B3LYP-D4/C-PCM with 12 explicit outer waters run on [Pt(NH₂OH)₂(H₂O)₂]²⁺ in aqueous solution, square planar, singlet, ligand bound by 2 amine N, protonated at O on N ×2; ligand, in any protonation state: hydroxylamine finished: mean length of the Pt–N bonds to the ligand's amine donors = 2.029 angstrom, mean Pt–O(aqua) distance = 2.084 angstrom, number of hydrogen bonds accepted from the solute by outer-shell water molecules = 8, number of solute–outer water hydrogen bonds with the solute as acceptor = 3